{"formula": "ScRh3In2", "sg": "P-3m1", "xc": "r²SCAN", "states at the Fermi level [per eV per atom]": 0.34}